Simulation summary

Mg$_2$AuCu (P4/mmm, no. 123)
functional: r2SCAN
theoretical energy gap: 0.0 eV

Li3LaAs2 (P-3m1)
functional: r2SCANh
theoretical energy gap: 1.1 eV

CaLaRu$_2$Sn$_2$ (P4mm, no. 99), (001) biaxial strain, ε = +1.5%
functional: mBEEF
atomic volume: 25 A^3/atom

Sr$_3$As$_2$O$_8$ (R$\bar{3}$m, no. 166)
functional: PBEsol
atomic volume: 14 A^3/atom